Compound  Symmetry  Case  Theory  Remark  Result  experiment
HfSi₃C₄  P-4m2, tetragonal  constrained to the TiSi₃C₄ lattice  PBEsol  -  computed electronic band gap 0.42 eV  -
2H-WTe₂  -  -  r²SCAN+rVV10  -  volumetric mass density 9.407 g/cm³; average nearest-neighbour interatomic distance 2.726 angstrom; a 3.545 angstrom; c-axis length 14.24 angstrom; minimum pair distance r_min around W sites 2.726 angstrom  WTe2 (Pmn21): density = 9.43 g/cm³
CoSb3  Im-3  at 1.5 GPa  DD-RSH-CAM  doubtful: the k-points may have missed a band edge, or a crossing of bands  computed electronic band gap 0.83 eV  CoSb3 (skutterudite, Im-3) at ambient pressure: band gap = 0.2 eV (approximate value)
CsIF₆  R-3m, rhombohedral  -  SevenNet-0 (machine-learned potential)  without LO-TO splitting  highest Γ-point phonon frequency 571 cm^-1  -
SrO₂  Cmcm, orthorhombic  -3% [100] uniaxial strain  GAM  -  lowest zone-center optical phonon frequency (negative if imaginary) 67.82 cm^-1; average ε_∞ 2.788; long-wavelength refractive index n_∞ averaged over polarisation directions 1.670  -
Hf₄AuZnN₂  P-6m2, hexagonal  -  HSE06  -  computed electronic band gap 0.00 eV  -
CaLaPd₂As₂  P-3m1, trigonal  +3.6% [11-20] uniaxial strain  r²SCAN+D3(BJ)  -  atomic volume 21.7 Å3/atom  -
SnMoS₄  Cm, monoclinic  (100)-plane biaxial strain: +1.5%  HSE06  -  computed electronic band gap 0.00 eV  -
Ca2InSbO6  C2/m  +1.6% biaxial strain in the (100) plane  PBEsol  -  average ε_∞ 4.392; long-wavelength refractive index n_∞ averaged over polarisation directions 2.096  -
ScBiO₃  Cc, monoclinic  (100)-plane biaxial strain: -1.5%  r2SCAN  -  E_strain 3.922 meV atom⁻¹; ⟨σ_∥⟩ (tension positive) -3.112 GPa  -
MoSi  P4/nmm  -  r2SCAN  -  bulk modulus 233 GPa  -
GaScO₃  R3c, rhombohedral  -  DD-r²SCANH  -  computed electronic band gap 6.78 eV  -
Y3Sc2GaN6  P4/mmm  -  PBEsol  doubtful: the gap is so narrow that the bands may be crossed or inverted  computed minimum direct energy gap 0.125 eV  -
VZn₃  P6₃/mmc, hexagonal  -  PET-OMat-S (machine-learned potential)  -  G_VRH 47.34 GPa; aggregate Young's modulus Y (VRH) 124.9 GPa; elastic stiffness constant C11 192.1 GPa; elastic stiffness constant C12 103.6 GPa; elastic stiffness constant C13 58.57 GPa; elastic stiffness constant C33 212.4 GPa  -
Al₄SiGe₃O₁₄  R-3m, rhombohedral  -  WC  -  m_e* 0.31 mₑ  -
ordered AlAs₀.₂₅Sb₀.₇₅  P-4m2, tetragonal  under uniaxial strain of +2% in the [100] direction, other dimensions fixed  HSE06  -  computed electronic band gap 1.45 eV  -
CaMgSF₂  P4mm, tetragonal  -  PET-MAD-S 1.6 (machine-learned potential)  -  bulk modulus 72 GPa  -
Fe₆AlGaSi₄  I4/mmm, tetragonal  -1.5% [001] uniaxial strain  r2SCAN  -  a 3.910 angstrom; c-axis length 16.47 angstrom; volumetric mass density 7.175 g/cm³; average nearest-neighbour interatomic distance 2.358 angstrom; min. Ga–1NN distance 2.454 angstrom; longest center-to-vertex distance in the Ga coordination polyhedron 2.765 angstrom  -
VAu  P4/nmm  -  r2SCAN  -  a 3.195 angstrom; c-axis length 6.069 angstrom; volumetric mass density 13.29 g/cm³; average nearest-neighbour interatomic distance 2.669 angstrom; min. V–1NN distance 2.631 angstrom; longest center-to-vertex distance in the V coordination polyhedron 2.841 angstrom  -
ordered LaHg₀.₇₅Zn₀.₂₅  P4/mmm, tetragonal  pressure: 8 GPa  LDA  -  density of states N(E) averaged over approximately E_F ± 0.2 eV 0.935 states/eV per atom  -
Cs₂FeCdC₆N₆  Fm-3m, cubic  -  PBEsol  without LO-TO splitting  highest Γ-point phonon frequency 2182 cm^-1  -
TaTi₂Mo₅  I4/mmm, tetragonal  -  PBEsol  -  bulk modulus 220 GPa  -
ordered Sn₀.₅Si₀.₅O₂  P222₁, orthorhombic  -  PBEsol  -  transverse elastic wave velocity in the polycrystal 2.276 km/s; Debye temperature from elastic constants 288.8 K  -
TaAl  I4₁/amd, tetragonal  -  optB88-vdW  -  density of states N(E) averaged over approximately E_F ± 0.2 eV 0.588 states/eV per atom; average band velocity magnitude at E_F 4.816 10⁵ m/s  -
Li₄CuNI₂  Immm, orthorhombic  -  HSE06  -  atomic volume 19.9 Å3/atom  -
Nb₇Au  P4/mmm, tetragonal  -  SG4  -  atomic volume 17.4 Å3/atom  -
In3SbTe2  P-3m1  -  r2SCAN  -  electron-phonon resistivity at 300 K 17.6 μΩ-cm  -
Ti2CuPdAl2  C2/m  on the lattice of Zr2CuPdAl2  r2SCAN  -  lowest zone-center optical phonon frequency (negative if imaginary) 84.87 cm^-1  -
V₈Pd  I4/mmm, tetragonal  pressure: 4.5 GPa  r2SCAN  -  lowest zone-center optical phonon frequency (negative if imaginary) 149.3 cm^-1  -
GaAlInB2N5  Cm  -  PBEsol  -  formation enthalpy -0.60 eV per atom  -
Ni₃Sn  I4/mmm, tetragonal  (110)-plane biaxial strain: -3%  HSE06  -  density of states N(E) averaged over approximately E_F ± 0.2 eV 0.394 states/eV per atom; average band velocity magnitude at E_F 6.905 10⁵ m/s; E_strain 16.42 meV atom⁻¹; ⟨σ_∥⟩ (tension positive) -5.877 GPa  -
Na3InP2O8  C2/m  -  SevenNet-0+D3(BJ) (machine-learned potential)  -  G_VRH 40.28 GPa; aggregate Young's modulus Y (VRH) 102.9 GPa; VRH Poisson's ratio 0.278; speed of sound (longitudinal, polycrystalline) 5.936 km/s; transverse elastic wave velocity in the polycrystal 3.292 km/s; Debye temperature from elastic constants 477.9 K  -